compound, space group, system, method, remark, result
Co, P63/mmc, "O trapped at a vacancy, ferromagnetic, vacancies in equilibrium, under 1 bar each of H2O and H2, if no compound forms", RPBE, not checked against measurements, common logarithm of the equilibrium O-to-host atom ratio in solid solution at 100 °C -44.2; common logarithm of the equilibrium O-to-host atom ratio in solid solution at 400 °C -25.0; common logarithm of the equilibrium O-to-host atom ratio in solid solution at 800 °C -15.9
"SiGe:C (F-43m, N_C = 7.3×10²⁰ cm⁻³, 3.12% of Si sites)", -, "ordered alloy, periodically repeated neutral dopants, lattice constants fixed at the undoped r2SCAN values", r²SCAN, not checked against measurements, average relative lattice constant change expected on relaxing the supercell -0.511 %; dopant lattice expansion coefficient β = (Δa/a)/N -6.98 Å³; calculated ΔE_g from dopant-induced strain only -0.024 eV
C⁺ + H + 2e⁻ channel of gas-phase CH electron ionization, -, -, PBE0-D3(BJ)//ωB97X-D3(BJ), not checked against measurements, reaction threshold energy from thermochemistry at 0 K 14.92 eV
hydrogen interstitial (H_i) in a-In-Ga-Zn-O with In:Ga:Zn = 4:1:1, -, "per-site values, averaged", HSE, a learned potential made the glass; not checked against measurements; the RPA puts such levels lower in energy, depth of the (+1/-1) level below the conduction band edge with only the hydride included in charge state -1 -1.12 eV
amorphous Si3N4 with surface densities of 4.3 NH2 and 4.3 NH per nm², -, "reaction [C4H10O3Si]H* + Ru(EtCp)2 → [C4H10O3Si]Ru(EtCp)* + EtCpH (Ru(EtCp)2 = bis(ethylcyclopentadienyl)ruthenium) at a full inhibitor layer of butyltrihydroxysilane (bound by Si(nBu)(OH)3 + NH2* → SiC4H11O3* + NH3; 3.4 per nm²), less one molecule per cell,, at a gas pressure of 10 Pa, in a 1.16 nm² simulation cell", transition-state theory on r2SCAN+rVV10, not checked against measurements; its edge-sharing tetrahedra may be unusually reactive; one patch of a glass that a learned potential made; the reference layer relaxed to a lower form; the slab has a lower form; with estimated vibrations, "log10(k_des/s⁻¹) of the gaseous product at 250 °C 1.2; log10 of the forward turnover frequency in s⁻¹ at 250 °C, neglecting the reverse reaction -10.8"
wurtzite AlN with Hf on 6.25% of the cation sites and compensating vacancies on 2.08% of the cation sites, -, "(0001) film at 0% biaxial strain, one quasi-random Al44Hf3N48 cell", LDA, not checked against measurements, piezoelectrically stiffened longitudinal sound velocity along the c axis 9.38 km s⁻¹
amorphous InGaZnO4 with 6.9 OH per nm², -, "C atom (bonded to 3 F and C; one of 2 alike) of intact adsorbed hexafluoroacetylacetone (enol), coverage 0.86 per nm²", HSE06 ΔSCF on r2SCAN+rVV10 geometries, "its lab check passed, but had no case like this; one small patch, and a learned potential made the glass; the surface is metastable, as it has a lower form; at best metastable, as a reacted form is lower; a bond of the surface opens", C 1s XPS binding energy referred to the vacuum level of the surface before adsorption and calibrated to a single measured peak 297.54 eV
the gas-phase reaction MoCl5 + Si(OOH)(OSiH3)3 → Mo(OOSi(OSiH3)3)Cl4 + HCl, -, second reactant: a molecular model of a hydroperoxide; surface modeled: silica, transition-state theory with Eckart tunneling on ωB97M-V//ωB97X-D3(BJ), "not checked against measurements; another of the model's groups binds in the highest saddle, which may lie too low", "log10 per-collision reaction probability (HPL, 100 °C) -8.6; log10 per-collision reaction probability (HPL, 200 °C) -8.5; log10 per-collision reaction probability (HPL, 300 °C) -8.4; log10 per-collision reaction probability (HPL, 400 °C) -8.2"